Computed values

Compound; Symmetry; Functional; Calculated smallest direct gap [eV]; Calculated E_g^SOC [eV]
KLiCrO4 (potassium lithium chromium oxide); Pna21; HSE; 4.29; 4.29